Simulation summary

neodymium manganese oxide (Nd2Mn2O7) (Fd-3m, cubic); r²SCAN; ρ_calc 6.48 g/cm3; signed distance to the hull of all other phases (positive above) 8 meV atom⁻¹